Simulation summary

CaV3O4 [No. 51] was studied in r2SCAN+U, where its density equals 4.87 g/cm³ and its energy above competing phases equals 88 meV/atom.

ordered MgSe0.5S0.5 [No. 26] was studied in DFT-r2SCAN, where its density equals 2.73 g/cm³, its energy above competing phases equals 15 meV/atom and its cohesive energy equals 3.78 eV/atom.

CaFe4P2 [No. 136] was studied in DFT-r2SCAN, where its density equals 5.49 g/cm³, its energy above competing phases equals 55 meV/atom, its cohesive energy equals 4.42 eV/atom and its states at Fermi level equals 0.44 per eV per atom.

dolomite-type MgSn(BO3)2 was studied in DFT-r2SCAN, where its density equals 4.52 g/cm³, its energy above competing phases equals -22 meV/atom and its cohesive energy equals 5.96 eV/atom.

Within DFT-r2SCAN, CuZn2AlTe4 [No. 121] is found to have a density of 5.43 g/cm³ and a cohesive energy of 2.94 eV/atom.

LaBe3N3 [No. 223] was studied in DFT-r2SCAN, where its density equals 5.45 g/cm³, its energy above competing phases equals 125 meV/atom and its cohesive energy equals 5.41 eV/atom.

ScIn2Te4 [No. 65] was studied in DFT-r2SCAN, where its density equals 5.82 g/cm³, its energy above competing phases equals 78 meV/atom, its cohesive energy equals 3.30 eV/atom and its states at Fermi level equals 0.18 per eV per atom.

Hf3BO [No. 62] was studied in DFT-r2SCAN, where its density equals 13.06 g/cm³, its energy above competing phases equals -2 meV/atom, its cohesive energy equals 7.11 eV/atom and its states at Fermi level equals 0.26 per eV per atom.

Sr10Ca2Ga4Al10O32Te [I-4] was studied in DFT-r2SCAN, where its density equals 3.75 g/cm³, its energy above competing phases equals 23 meV/atom and its cohesive energy equals 5.79 eV/atom.

Zr8W16O63Se [R3] was studied in DFT-r2SCAN, where its density equals 5.05 g/cm³, its energy above competing phases equals 57 meV/atom and its cohesive energy equals 6.65 eV/atom.

Within r2SCAN+rVV10, KScO2 [No. 166] is found to have a density of 3.57 g/cm³, an energy above competing phases of -126 meV/atom and a cohesive energy of 5.80 eV/atom. Experimentally, KScO2 (R-3m) has a density of 3.46 g/cm³ (α-NaFeO2 type, powder).

Cu2Zn3Ga2 [No. 72] was studied in DFT-r2SCAN, where its density equals 7.81 g/cm³, its energy above competing phases equals 88 meV/atom, its cohesive energy equals 2.56 eV/atom and its states at Fermi level equals 0.22 per eV per atom.

Within r2SCAN+rVV10, calcium cyanamide [No. 166] is found to have a density of 2.32 g/cm³, an energy above competing phases of -451 meV/atom and a cohesive energy of 5.94 eV/atom. Experimentally, it has a density of 2.29 g/cm³ (hexagonal, 298 K).

Within r2SCAN+rVV10, Na9Ba10AgTe10F10 [No. 81] is found to have a density of 4.89 g/cm³, an energy above competing phases of 14 meV/atom and a cohesive energy of 4.24 eV/atom.

La2BiO2 [No. 67] was studied in DFT-r2SCAN, where its density equals 7.29 g/cm³, its energy above competing phases equals 5 meV/atom, its cohesive energy equals 6.09 eV/atom and its states at Fermi level equals 0.13 per eV per atom.

Rh3SbTe2 [No. 63] was studied in r2SCAN+rVV10, where its density equals 9.73 g/cm³, its energy above competing phases equals 38 meV/atom, its cohesive energy equals 4.62 eV/atom and its states at Fermi level equals 0.46 per eV per atom.